r²SCAN-D4//ωB97X-D3(BJ) gives the gas-phase DEA channel CuF(OH) + e⁻ → CuF⁻ + OH (remark: not checked against measurements; the double hybrid and the other functionals disagree) a thermochemical threshold energy at 0 K of 1.80 eV. PBE0-D3(BJ)//ωB97X-D3(BJ) gives the gas-phase dissociative ionization e⁻ + SiI(NMe2) → SiI⁺ + NMe2 + 2 e⁻ (remark: not checked against measurements) a thermochemical threshold energy at 0 K of 11.10 eV.